hexagonal HfNbP2 in No. 187; DFT (PBEsol); cell parameter a 3.579 Å; c lattice constant 12.01 Å; crystallographic density Dx 8.307 g/cm^3; average nearest-neighbor distance ⟨dNN⟩ 2.516 Å
YPtBi in F-43m, -3% biaxial strain in the (111) plane; DFT (PBEsol); strain energy 25.48 meV per atom; ⟨σ∥⟩ (tension positive) -5.741 GPa
trigonal ordered CuS0.5Te0.5 in No. 156; r2SCAN meta-GGA; mean density of states in a window of roughly ±0.2 eV centred on EF 0.716 states/eV per atom
PtCuAl4 in P4/mmm, at 2.5 GPa; DFT (PBEsol); cell parameter a 4.156 Å; c lattice constant 5.694 Å; crystallographic density Dx 6.190 g/cm^3; average nearest-neighbor distance ⟨dNN⟩ 2.506 Å; mean Pt-site bond distance (CN = 10) 2.600 Å
orthorhombic KV4O9 in No. 31; PBE+U; maximum local spin moment 1.050 μ_B
cubic MgCu3O4 in No. 215; DFT (PBEsol); magnetic moment per atom 0.00 μB/atom
trigonal BiSbTe2 in No. 156, (0001) biaxial strain, ε = +1.2%; PBE+D3(BJ); volume 32.7 A^3/atom
WMoTe4 in P-6m2; PET-OMAD-S (machine-learned potential) (remark: doubtful: it includes the strain energy of another functional's geometry); energy difference ΔE with respect to the P-3m1 ordered configuration -0.083 meV per atom